cubic cobalt(311) surface (space group Fm-3m, #225), 10.4-Å-thick slab | LDA | calculated band gap: 0.00 eV [experimental value: bulk Co (A1, Fm-3m): band gap 0 eV (metallic, no gap)]
monoclinic SnGeO4 (space group Pc, #7), Al dopant on a Ge site, on 1 of 4 sublattice sites | r2SCAN | net spin moment of the cell: 1 μB | largest spin moment on one atom: 0.424 μB
tetragonal iron chromium sulfide (space group I41/amd, #141), Ti dopant on a Cr site, on 1 of 8 sublattice sites | rev-vdW-DF2 (remark: doubtful: it includes the strain energy of another functional's geometry) | substitution energy: -1.70 eV
rhombohedral InAlGa2O6 (space group R3, #146) | PBEsol | density: 6.168 g/cm³ | mean distance to the nearest neighbour: 1.937 Å | lattice constant a: 5.078 Å | lattice constant c: 13.64 Å | mean distance from Al to its 6 nearest neighbours: 1.932 Å | mean distance from Ga to its 6 nearest neighbours: 2.022 Å